Simulation summary

r²SCAN gives As3Se2S2 in C2/m an average DOS within approximately ±0.2 eV of the Fermi level of 0.284 states/eV per atom.
optB88-vdW predicts that Co₂CrSe₄ in #12 has an average DOS within approximately ±0.2 eV of the Fermi level of 0.505 states/eV per atom, a spin polarisation of the electronic states near the Fermi level of 16.08 % and a max. atomic spin moment ms of 3.003 Bohr magnetons.
SG4 gives La5As4Sb in I4/mmm an average DOS within approximately ±0.2 eV of the Fermi level of 0.108 states/eV per atom.
v2-sregTM gives MoTiS₂Te₂ in #156 (constrained to the ZrMoS₂Te₂ lattice) an average DOS within approximately ±0.2 eV of the Fermi level of 0.442 states/eV per atom.
LDA gives TiFe2In in P4/mmm an average DOS within approximately ±0.2 eV of the Fermi level of 1.085 states/eV per atom, an average vF of 1.709 10⁵ m/s, a spin polarisation of the electronic states near the Fermi level of -68.66 % and a max. atomic spin moment ms of 0.600 Bohr magnetons.
LDA predicts that Ti3GaC in Pm-3m has an average DOS within approximately ±0.2 eV of the Fermi level of 0.590 states/eV per atom, a polycrystalline shear modulus in the Voigt-Reuss-Hill approximation of 107.0 GPa, a Young's modulus (Voigt–Reuss–Hill average) of 267.4 GPa, a c11 of 375.9 GPa, a c12 of 78.31 GPa and a c44 of 85.64 GPa.
SOGGA gives Al₄CuAgPtNi in #25 an average DOS within approximately ±0.2 eV of the Fermi level of 0.269 states/eV per atom.
OFR2 predicts that IrCo2CuAl4 in R-3m has an average DOS within approximately ±0.2 eV of the Fermi level of 0.614 states/eV per atom.